Simulation summary

When an O atom (of a hydroxyl; neighbours Ga at 1.89 Å (which has 4 O), In at 2.17 Å (5 O); H at 0.977 Å; 0.98 Å from the defect) at interstitial H (charge +1; as a hydroxyl; nearest metals Ga at 2.5 Å, Ga at 2.7 Å, In at 2.8 Å, Ga at 3.3 Å and Ga at 3.9 Å) in low-density non-crystalline InGaZnO₄ (mass density 4.75 g/cm³) is calculated with LAK with a full core hole on r2SCAN geometries (remark: such values missed their lab check; a learned potential made the glass; includes a lasting rearrangement of the glass), the O K-edge onset energy relative to that of the same atom in the defect-free cell is 1.35 eV and the ΔE_centroid (O K-edge XAS, relative to the same atom without the defect) is 0.97 eV. We ran r2SCAN with a full core hole on an O atom (neighbours Ga at 1.83 Å (which has 4 O), Ga at 1.93 Å (4 O), Ga at 2.11 Å (5 O); 1.51 Å from the defect) at an O vacancy (charge +2; the missing O was bonded to 3 Ga; nearest metals Ga at 1.9 Å, Ga at 1.9 Å, Ga at 2.1 Å, Ga at 3.2 Å and Zn at 3.5 Å) in amorphous gallium zinc oxide with an atomic Ga:Zn ratio of 2:1 (remark: such values missed their lab check; a learned potential made the glass; includes a lasting rearrangement of the glass) and found that its O K-edge onset energy relative to that of the same atom in the defect-free cell is 0.08 eV and its ΔE_centroid (O K-edge XAS, relative to the same atom without the defect) is -0.96 eV.